We ran r2SCAN on LiZn4N3 (Cm) and found that its ρ is 5.87 g/cc, its energy relative to competing phases is 33 meV atom⁻¹, its energy of cohesion is 2.86 eV/atom and its total DOS at the Fermi energy is 0.00 per eV per atom.
We ran r2SCAN+rVV10 on CdNa2Se2 (P-4m2, tetragonal) and found that its ρ is 4.35 g/cc, its energy relative to competing phases is 37 meV atom⁻¹ and its energy of cohesion is 2.84 eV/atom.
When NaMnGe (P4/nmm) is calculated with r2SCAN, the ρ is 3.82 g/cc, the energy relative to competing phases is -16 meV atom⁻¹, the energy of cohesion is 2.91 eV/atom and the total DOS at the Fermi energy is 0.41 per eV per atom.
We ran r2SCAN on HfYN2F (Pna21, orthorhombic) and found that its ρ is 7.57 g/cc, its energy relative to competing phases is 130 meV atom⁻¹ and its energy of cohesion is 6.66 eV/atom.